Computed values

* PbCd3Se2Te2 (Cm, #8): PBEsol a-axis lattice constant 15.97 Å, unit-cell edge length b 4.435 Å, lattice parameter c 7.543 Å, theoretical density 6.237 g/cc, average nearest-neighbor distance ⟨d_NN⟩ 2.712 Å, cell angle beta (conventional cell) 107.3 deg